Computed values

Mg₆SbPN₂ (space group P4/mmm)
functional: DFT-r2SCAN
cohesive energy: 3.39 eV/atom

RbIrPbH6 (space group F-43m)
functional: G0W0 with spin-orbit coupling
calculated band gap: 3.01 eV

CaGeSe₂ (space group Pm)
functional: DFT-HSE06
calculated band gap: 1.14 eV

SrGeCl₄ (space group Pmn2₁), wavelength: 1550
functional: crystal optics for second-harmonic generation (r²SCAN+rVV10's bands, shifted to HSE06's gap)
walk-off of the best phase-matched direction at 1550 nm: 3.5 degrees
birefringence at 1550 nm: 0.159
shortest phase-matched harmonic: 328 nm

GaAlO₃ (space group R3c)
functional: DFT-r2SCAN
volume: 9.0 Å³/atom

HgIBr (space group Cmc2₁)
functional: HSE06+D3
volume: 34.5 Å³/atom

NbTeI (space group R3m)
functional: derived from G₀W₀@r²SCAN
calculated band gap by G0W0: 1.02 eV

Ba₂(CN₂)F₂ (space group Fmm2)
functional: DFT-HSE06
calculated band gap: 3.83 eV

Zr₅Ir₃H (space group P6₃/mcm)
functional: a learned potential, quasi-harmonic to first order, on a structure that the potential relaxed and DFT didn't
mean linear thermal expansion at 300 K by a learned potential: 9.1 10⁻⁶/K
mean linear thermal expansion from 300 to 1000 K by a learned potential: 9.8 10⁻⁶/K
mean Grüneisen parameter at 300 K by a learned potential: 2.16
thermal pressure coefficient at 300 K by a learned potential: 4.77 MPa/K
thermal expansion along a at 300 K by a learned potential: 7.1 10⁻⁶/K
thermal expansion along b at 300 K by a learned potential: 7.1 10⁻⁶/K

NaCaSb (space group F-43m)
functional: r²SCAN+rVV10
net magnetic moment: 0.00 μB/atom

Y2WRuB4 (space group Pmn21)
functional: DFT-r2SCAN
spin polarisation of the current, negative for the minority spin: 0.0 %
lowest plasma frequency of any direction: 0.86 eV
highest plasma frequency of any direction: 1.14 eV
resistivity times mean free path: 103.3 10⁻¹⁶ Ω m²
resistivity times mean free path, along the best axis: 81.7 10⁻¹⁶ Ω m²
resistivity times mean free path, along the worst axis: 124.2 10⁻¹⁶ Ω m²

LiGaGe-type LiZnSb
functional: DFT-r2SCAN
electronic permittivity: 14.41
lowest optical vibration at Γ: 65 cm⁻¹
highest vibration at Γ, with the longitudinal shift: 266 cm⁻¹

AsTeI (space group P3m1)
functional: r²SCAN+rVV10
hole mass in the heaviest direction: 0.95 mₑ
holes' distance to the next band at their edge: 0.73 eV
electrons' least distance to the next band, among the states near their edge: 0.31 eV
holes' least distance to the next band, among the states near their edge: 0.60 eV
greatest mass of either carrier in any direction: 0.95 mₑ
greater of the two carriers' density-of-states masses: 3.14 mₑ

Li₃LaSb₂ (space group P-3m1)
functional: r²SCAN+rVV10
formation energy: -1.02 eV/atom

Mo(PO₄)N (space group Cmc2₁)
functional: DFT-r2SCAN
calculated band gap: 2.10 eV

NbP₃O₁₀ (space group P2₁/c)
functional: DFT-r2SCAN
calculated band gap: 3.93 eV